DFT results

[r2SCAN] keithconnite (Pd20Te7): cell parameter a = 11.93 Å, unit-cell edge length c = 11.31 Å; vs expt.: a = 11.45, c = 11.4 Å (keithconnite, trigonal)
[r²SCAN+D3(BJ)] Nb2W2S7Se (P1): cell parameter a = 3.270 Å, unit cell dimension b = 5.674 Å, unit-cell edge length c = 12.73 Å